- chlorine-passivated Si0.5Ge0.5(100)-(2×1) surface with a single Cl on every dimer atom, SiH4 adsorbed, lateral cell area: 1.22 nm²: r2SCAN+rVV10 (remark: one random arrangement of the alloy) change in the cell's dipole moment on adsorption (positive if its positive end points outward) -0.01 e Å, adsorption-energy ZPE correction 0.02 eV, harmonic entropy change of adsorption, ΔS_ads(250 °C, 1 bar) -88 J/(mol K)
- amorphous Al2O3 surface with an OH density of 7.2 nm⁻², H2 adsorbed on a full inhibitor layer of acetic acid (bound by AcOH + OH* → C2H3O2* + H2O; 5.4 per nm²), lateral cell area: 1.11 nm²: r2SCAN+rVV10 (remark: one patch of a glass that a learned potential made; the reference surface relaxed to a lower form; the slab has a lower form) change in the cell's dipole moment on adsorption (positive if its positive end points outward) -0.03 e Å, adsorption-energy ZPE correction 0.06 eV, harmonic entropy change of adsorption, ΔS_ads(250 °C, 1 bar) -78 J/(mol K)
- amorphous SiO2 with a methylated surface, used as a model of SiOCH, having 2.8 Si-CH3 and 1.4 OH per square nanometer, Ge2H6 adsorbed, lateral cell area: 1.45 nm²: r2SCAN+rVV10 (remark: one patch of a glass that a learned potential made; the slab may have a lower form) change in the cell's dipole moment on adsorption (positive if its positive end points outward) -0.05 e Å, adsorption-energy ZPE correction 0.03 eV, harmonic entropy change of adsorption, ΔS_ads(250 °C, 1 bar) -147 J/(mol K)
- amorphous TiO2 with 4.1 OH per nm², (2,4-dimethylpentadienyl)(ethylcyclopentadienyl)ruthenium adsorbed, 1.46 nm² cell: r2SCAN+rVV10 (remark: one patch of a glass that a learned potential made) change in the cell's dipole moment on adsorption (positive if its positive end points outward) 0.47 e Å, adsorption-energy ZPE correction 0.04 eV, harmonic entropy change of adsorption, ΔS_ads(250 °C, 1 bar) -191 J/(mol K)
- Cl-terminated Si(100)-(2×1), one Cl per surface dimer atom, GeCl4 adsorbed, lateral cell area: 1.18 nm²: r2SCAN+rVV10 change in the cell's dipole moment on adsorption (positive if its positive end points outward) -0.03 e Å, adsorption-energy ZPE correction 0.01 eV, harmonic entropy change of adsorption, ΔS_ads(250 °C, 1 bar) -149 J/(mol K)
- bare (111) face of platinum, aniline adsorbed, lateral cell area: 1.07 nm²: r2SCAN+rVV10 (remark: its electronic state is in doubt) change in the cell's dipole moment on adsorption (positive if its positive end points outward) 0.91 e Å, change in work function upon adsorption -1.54 eV, adsorption-energy ZPE correction 0.01 eV, harmonic entropy change of adsorption, ΔS_ads(250 °C, 1 bar) -221 J/(mol K)
- OH/NH-covered β-Si3N4(0001), with 6.0 OH nm⁻² and 6.0 NH nm⁻², tricarbonyl(1,3-cyclohexadiene)ruthenium adsorbed, lateral cell area: 1.50 nm²: r2SCAN+rVV10 (remark: the slab has a lower form) change in the cell's dipole moment on adsorption (positive if its positive end points outward) 0.38 e Å, adsorption-energy ZPE correction 0.02 eV, harmonic entropy change of adsorption, ΔS_ads(250 °C, 1 bar) -192 J/(mol K)
- bare (110) face of tungsten, 2,2,6,6-tetramethyl-3,5-heptanedione (enol) adsorbed, lateral cell area: 1.48 nm²: r2SCAN+rVV10 change in the cell's dipole moment on adsorption (positive if its positive end points outward) 0.90 e Å, change in work function upon adsorption -1.10 eV, adsorption-energy ZPE correction -0.13 eV, harmonic entropy change of adsorption, ΔS_ads(250 °C, 1 bar) -242 J/(mol K)
- bare C54-TiSi2(001), tetrakis(ethylmethylamido)hafnium adsorbed, 1.57 nm² cell: r2SCAN+rVV10 (remark: includes a rearrangement of the surface; the slab has a lower form) change in the cell's dipole moment on adsorption (positive if its positive end points outward) 0.62 e Å, change in work function upon adsorption -0.74 eV, adsorption-energy ZPE correction 0.09 eV, harmonic entropy change of adsorption, ΔS_ads(250 °C, 1 bar) -293 J/(mol K)
- amorphous Ta2O5 surface with an OH density of 4.7 nm⁻², butanethiol adsorbed, lateral cell area: 1.27 nm²: r2SCAN+rVV10 (remark: one patch of a glass that a learned potential made; the slab has a lower form) change in the cell's dipole moment on adsorption (positive if its positive end points outward) -0.05 e Å, adsorption-energy ZPE correction 0.06 eV, harmonic entropy change of adsorption, ΔS_ads(250 °C, 1 bar) -192 J/(mol K)
- bare (110) face of molybdenum, dichlorobis(cyclopentadienyl)hafnium adsorbed, lateral cell area: 1.12 nm²: r2SCAN+rVV10 change in the cell's dipole moment on adsorption (positive if its positive end points outward) 1.04 e Å, change in work function upon adsorption -1.72 eV, adsorption-energy ZPE correction -0.04 eV, harmonic entropy change of adsorption, ΔS_ads(250 °C, 1 bar) -198 J/(mol K)
- bare (0001) face of ruthenium, pentakis(dimethylamido)tantalum adsorbed, lateral cell area: 1.01 nm²: r2SCAN+rVV10 change in the cell's dipole moment on adsorption (positive if its positive end points outward) 1.03 e Å, change in work function upon adsorption -1.90 eV, adsorption-energy ZPE correction -0.01 eV, harmonic entropy change of adsorption, ΔS_ads(250 °C, 1 bar) -294 J/(mol K)
- amorphous HfO2 surface with an OH density of 6.7 nm⁻², H2O adsorbed on a full inhibitor layer of hexamethyldisilazane (bound by SiMe3(NHSiMe3) + H* → SiC3H9* + SiC3H11N; 2.5 per nm²), lateral cell area: 1.19 nm²: r2SCAN+rVV10 (remark: one patch of a glass that a learned potential made) change in the cell's dipole moment on adsorption (positive if its positive end points outward) -0.02 e Å, adsorption-energy ZPE correction 0.11 eV, harmonic entropy change of adsorption, ΔS_ads(250 °C, 1 bar) -153 J/(mol K)
- TiN(100) (clean surface), tetrakis(dimethylamido)zirconium adsorbed, lateral cell area: 1.16 nm²: r2SCAN+rVV10 change in the cell's dipole moment on adsorption (positive if its positive end points outward) 0.20 e Å, change in work function upon adsorption -0.35 eV, adsorption-energy ZPE correction 0.13 eV, harmonic entropy change of adsorption, ΔS_ads(250 °C, 1 bar) -305 J/(mol K)
- native cobalt oxide, modelled as wurtzite CoO(0001) with 5.7 bridging OH/nm², MoO2Cl2 adsorbed, lateral cell area: 1.40 nm²: r2SCAN+rVV10 (remark: includes a rearrangement of the surface) change in the cell's dipole moment on adsorption (positive if its positive end points outward) -0.23 e Å, adsorption-energy ZPE correction 0.04 eV, harmonic entropy change of adsorption, ΔS_ads(250 °C, 1 bar) -184 J/(mol K)
- bare (111) face of copper, pyrrole adsorbed, lateral cell area: 0.88 nm²: r2SCAN+rVV10 change in the cell's dipole moment on adsorption (positive if its positive end points outward) 0.50 e Å, change in work function upon adsorption -1.02 eV, adsorption-energy ZPE correction 0.01 eV, harmonic entropy change of adsorption, ΔS_ads(250 °C, 1 bar) -148 J/(mol K)